Computed values

At the level of a mean-field microkinetic model on rev-vdW-DF2 (worse than guessing on published processes), thermal-mode ALD Co on Co(0001) (precursor: Co(CO)$_3$(NO), co-reactant: (CH$_3$)$_3$CNH$_2$) (doses: 10 Pa for 2 s then 100 Pa for 10 s, with 5 s purges) (remark: this model missed its lab check; may miss an oxide, with no Hubbard U; the model has no sink for the precursor's carbon, so any that stays limits growth; no growth of Co, with solid Co3O4 favoured; that may be false, as this functional puts deposition too far uphill) shows a net Co loading per cycle at T = 100 °C of 0.00 atoms/nm².